First-principles data

Compound & Space group & Case & Theory & Remark & Result \\
\hline
sinoite (disilicon dinitride oxide) & - & nitrogen–silicon divacancy (v_N–v_Si), ground-state configuration in each charge state & HSE06 & the supercell may bias an open shell's anisotropy; not checked against measurements & thermodynamic transition level ε(+1/0) relative to the valence band maximum at a hydrostatic volumetric strain of -1.5% 0.952 eV; thermodynamic transition level ε(+1/0) relative to the valence band maximum at a hydrostatic volumetric strain of +1.5% 0.961 eV; (+1/0) charge transition level above the VBM at -2% biaxial strain in the (001) plane 1.054 eV; (+1/0) charge transition level above the VBM at +2% biaxial strain in the (001) plane 0.951 eV; (+1/0) charge transition level above the VBM at -1% strain under uniaxial stress along [100] 1.027 eV; (+1/0) charge transition level above the VBM at +1% strain under uniaxial stress along [100] 0.873 eV \\
hafnon (hafnium silicate) & - & missing Si atom, charge state 0, total spin 1, approximate point group C1 & DD-PBE0 on HSE06 geometries & such values missed their lab check; a lower, rearranged state exists; the state is in doubt; not corrected for spin contamination & axial ZFS D_SS from the spin-spin interaction alone 55903 MHz; magnitude of the zero-field splitting parameter E (spin-spin contribution only) 301 MHz \\
bare tetragonal SrTiO3(001), TiO2-ended & - & surface Sr atom (bonded to 12 O; 1.8 Å below the surface's top heavy atom; one of 8 alike) & r2SCAN on r2SCAN+rVV10 geometries & the real surface's full reconstruction is left out & Bader atomic charge q(Sr) in the electronic ground state 1.62 e; QTAIM charge of Sr in the presence of the core hole, including the hole's charge 2.23 e \\
hydroxylated α-cristobalite SiO2(101) with 4.9 single silanols per nm² & - & reaction O-H* + SiH3(NSi2H6) → O-SiH3* + disilazane (first ligand exchange), cell cross-section 1.63 nm² parallel to the surface & transition-state theory on HSE06-D3(BJ)//r2SCAN+rVV10 & r2SCAN+rVV10 missed its lab check on barriers & log10 of the rate coefficient in s⁻¹ for crossing the barrier out of the adsorbed state at 300 °C 3.6; log10 of the rate coefficient in s⁻¹ for crossing the barrier out of the adsorbed state at 400 °C 4.7 \\
hydroxylated monoclinic HfO2(-111) with 2.3 terminal and 2.3 bridging OH/nm² & - & reaction O-H* + GaEt3 → O-GaEt2* + C2H6 (first ligand exchange), cell cross-section 1.31 nm² parallel to the surface & rev-vdW-DF2//r2SCAN+rVV10 & r2SCAN+rVV10 missed its lab check on barriers; a higher saddle may lie on the way; includes a rearrangement after desorption; other bonds change too & overall energy barrier including desorption (largest rise from any state to a later one) 0.69 eV \\
CH3CH2CH2C* → CH3CH2CHC* + H* on Ni(111) & - & - & r2SCAN+rVV10//rev-vdW-DF2 & the same calculation in rev-vdW-DF2 missed its lab check & activation energy from the adsorbed reactant 0.69 eV \\
bare RuAl(110) & - & surface Ru atom (bonded to 6 Al and 4 Ru, and to 2 C of the adsorbate; 0.1 Å above the adsorbate-free surface's top heavy atom; one of 2 alike) beside intact adsorbed HfCp(NMe2)3, coverage 1.00 per nm² & r2SCAN ΔSCF on r2SCAN+rVV10 geometries & its lab check passed, but had no case like this; partly dissociated, with a bond stretched by over 18%; at best metastable, as a reacted form is lower & Ru 3d5/2 core-level shift with respect to the substrate line 0.25 eV; Ru 3d5/2 XPS shift due to initial-state effects, measured from the substrate's own peak 0.19 eV; final-state component of the Ru 3d5/2 CLS (referenced to the substrate line) 0.06 eV \\
the Si-rich antiphase boundary on (1 1 1) with displacement vector 1/2[1 0 0] in fluorite NiSi2 & - & - & r2SCAN & - & circumradius of the largest empty Delaunay sphere through the nuclei 2.33 angstrom \\
cubic boron nitride & - & boron–nitrogen divacancy (v_B–v_N), charge +1, spin 1/2, about Cs symmetry, nucleus: B with 4 N at 1.50 to 1.60 Å, 3.04 Å from the atom with the most spin, mean of 2 alike & HSE06 & - & ¹¹B quadrupolar coupling constant C_Q -1.00 MHz; electric field gradient asymmetry parameter 0.17; ∫(ρ↑ − ρ↓) dV over the atom's Voronoi cell -0.002 electrons; s contribution to the site's PAW-sphere spin magnetisation -0.001 electrons; integrated p spin density inside the atomic PAW sphere -0.002 electrons \\
amorphous In-Ga-Zn oxide (In:Ga:Zn = 1:3:2) & - & O atom (bonded to 2 In, 1 Ga and 1 Zn at 1.87 to 2.36 Å), defect-free, quenched sample 5 & HSE06 on r2SCAN geometries & such values missed their lab check; a learned potential made the glass & ¹⁷O quadrupole coupling C_Q (eQV_zz/h) -2.98 MHz \\
CHCCHCHC on the Si-terminated C49-TiSi2(021) surface (a < c < b) & - & - & RPBE//rev-vdW-DF2 & the same calculation in rev-vdW-DF2 missed its lab check & formation energy with CH4(g) and H2(g) as reference states 7.21 eV \\
B-Nb2O5 & C2/c & Zr on Nb's site & DD-RSH-CAM & less sure for a partly filled d or f shell; this method missed its lab check & (0/-1) acceptor level above the valence band 1.71 eV; (0/-1) acceptor level below the conduction band 3.25 eV \\
C2H2* → CHC* + H* on Mo(110) precovered with 10.7 O/nm² & - & 1.12 nm² of surface per periodic cell & harmonic transition-state theory on optB88-vdW//rev-vdW-DF2 & the same calculation in rev-vdW-DF2 missed its lab check on clean surfaces' barriers; the layer has a lower arrangement that the search missed; the layer rearranges into a higher form than its reference, and a lower one may exist; any barrier to entering the layer is left out & log10 of the unblocked reaction probability per gas-surface encounter at 300 °C (no blocking by the layer) 0.0 \\
IrO(CH2CHCHCH2)* → IrO* + CH2CHCHCH2* on Ir(211) & - & - & optB88-vdW//rev-vdW-DF2 & the same calculation in rev-vdW-DF2 missed its lab check; the barrier may be far too high, as the path may not begin at the reactant's lowest pose & activation energy from the adsorbed reactant 0.50 eV \\
CH3C(C)NC(CH3)NC(CH2)CH2 adsorbed on Cu(111) & - & - & r2SCAN+rVV10//rev-vdW-DF2 & the same calculation in rev-vdW-DF2 missed its lab check & E_f [CH4(g)/NH3(g)/H2(g) reference] 11.13 eV \\
Ge(100)-(2×1) with the dangling bond of each dimer atom saturated by H & - & band of the C-H stretch of CH3 bonded to N (the lower in wavenumber of 2 such; 2 modes per cell) at the reacting site after the step Ge-H* + SiMe3(NMe2) → Ge-NMe2* + SiHMe3, cell covering 1.3 square nanometres & PBEsol & the product may have lower forms & mean internuclear distance r of the bonds taking part in the stretch 1.114 angstrom \\